DFT results

N on Si's site near the interface of SiO2 on Si(001) (model 2), 3.1 Å into the Si from interface 1 by HSE06 (remark: one site in one model; shallow levels aren't counted) => equilibrium trap charge state with EF at Ev of Si 1 e, charge state of lowest formation energy at the Si conduction band minimum -1 e